Computed values

Ti4CrN5 (I4/mmm), (001) surface, 10.4 Å film / HISS (remark: not the ground state) / workfunction: 2.41 eV
Zr2FeIn (P4/mmm), (110) surface, 4.4 Å film / PBEsol / workfunction: 3.99 eV
CoPt3 (Pmmm), (110) surface, 6.6 Å film / r2SCAN / workfunction: 5.41 eV
YRhSb (110) (F-43m), d_slab = 11.4 Å / HSE06 / workfunction: 3.64 eV
MgVRu2 (110) (P4/mmm), d_slab = 4.2 Å / HSE06 / workfunction: 4.50 eV
LaPt2PdSi2 (11-20) (P-3m1), d_slab = 10.5 Å / HSE06 / workfunction: 4.22 eV
Zr2IrZn (P21/m), (100) surface, 10.1 Å film / LDA / workfunction: 3.88 eV
ScPtAl (001) (Pnma), d_slab = 15.0 Å / HSE06 / workfunction: 3.56 eV
CoNi2Al2, (001) thin film, ~7 Å thick, indexed on the ordered crystal's axes, outermost Ni replaced by Pt / HSE06 / workfunction: 5.43 eV
Hf2RuAu6 (100) (C2/m), d_slab = 12.0 Å / r2SCAN+SOC / workfunction: 4.45 eV
NbW2Mo (110) (Fm-3m), d_slab = 9.0 Å / HSE06 / workfunction: 4.67 eV
TiTaNbRh (F-43m), (110) surface, 8.9 Å film / PBEsol / workfunction: 4.47 eV